According to DFT-LDA, ordered Si2.5Ge0.5C2 (#119) has a density of states within about 0.2 eV of the Fermi level of 0.141 states/eV per atom.

At the r2SCAN meta-GGA level, NbMo3C2N2 (#6) (under biaxial strain of -1.6% in the (010) plane) shows a density of states within about 0.2 eV of the Fermi level of 0.275 states/eV per atom, an energy relative to the unstrained cell of 13.75 meV/atom and a mean in-plane stress, positive in tension of -12.89 GPa.

At the AM05 level, PtZnSi (F-43m) shows a density of states within about 0.2 eV of the Fermi level of 0.389 states/eV per atom and a mean Fermi velocity of 10.11 10⁵ m/s.

At the GGA-PBEsol level, HFeSe2 (#58) shows a density of states within about 0.2 eV of the Fermi level of 0.452 states/eV per atom, a spin polarisation near the Fermi level of 8.12 % and a largest spin moment on one atom of 0.718 μB.

At the GGA-PBE level, SiGe (P63/mmc) shows a density of states within about 0.2 eV of the Fermi level of 0.368 states/eV per atom and an energy relative to the P3m1 structure of 311.4 meV/atom.

At the PW91 level, Ti4CN3 (#65) (under biaxial strain of -1% in the (100) plane) shows a density of states within about 0.2 eV of the Fermi level of 0.363 states/eV per atom.

According to LDA (VWN), MoReC2Se2 (#10) has a density of states within about 0.2 eV of the Fermi level of 0.382 states/eV per atom.

According to optB88-vdW, D022 TaPd3 (I4/mmm) has a density of states within about 0.2 eV of the Fermi level of 0.382 states/eV per atom and a mean Fermi velocity of 5.142 10⁵ m/s.

At the GFN1-xTB (tight binding) level, NbWS2Se2 (#187) (at 1.5 GPa) shows a density of states within about 0.2 eV of the Fermi level of 0.822 states/eV per atom.

According to vdW-DF-cx, B2 LaMg (Pm-3m) has a density of states within about 0.2 eV of the Fermi level of 0.967 states/eV per atom and a mean Fermi velocity of 3.926 10⁵ m/s.

According to GGA-PBEsol, lanthanum yttrium copper antimonide (LaYCu2Sb4) (#99) (under biaxial strain of -1.2% in the (110) plane) has a density of states within about 0.2 eV of the Fermi level of 0.311 states/eV per atom and a mean in-plane stress, positive in tension of -1.962 GPa.

According to r2SCAN meta-GGA, lanthanum boride (LaB2) (#139) has a density of states within about 0.2 eV of the Fermi level of 0.512 states/eV per atom and a mean Fermi velocity of 5.656 10⁵ m/s.